formula; symmetry; case; functional; result
MgZnS2; P3m1; (11-20) surface, 7.8 Å film; HSE06; "mean distance to the nearest neighbour 2.319 Å; distance between the film's outermost nuclei 6.262 Å; shortest distance between two atoms 2.252 Å"
O6Pb2SnTi; P4/mmm; -; HSE06; volume 12.8 Å³ per atom